Calculated properties

HSE run on Mn₂As (dimanganese arsenide) (P4/nmm, tetragonal) finished: net spin moment = 2.95 μB per atom
PBEsol+SOC run on Fe₂BiNbO₆ (R3, rhombohedral) finished: net spin moment = 0.80 μB per atom
TM run on MnS₂ (manganese disulfide) (R3̄m, rhombohedral) finished: net spin moment = 1.00 μB per atom
DFT-LDA run on TaCoCu₄ (F4̄3m, cubic), constrained to the TaIrCu₄ lattice finished: net spin moment = 0.00 μB per atom
optB88-vdW run on Rh₃Co₂ (I4/mmm, tetragonal) finished: net spin moment = 0.62 μB per atom
GGA-PBEsol run on YCo₂Si₂ (I4/mmm, tetragonal), constrained to the YAu₂Si₂ lattice finished: net spin moment = 0.22 μB per atom
rVV10 run on VF₄ (vanadium tetrafluoride) (P2₁/c, monoclinic) finished: net spin moment = 0.20 μB per atom
r2SCAN+rVV10 run on Co2RhAl (P4/mmm) finished: net spin moment = 0.97 μB per atom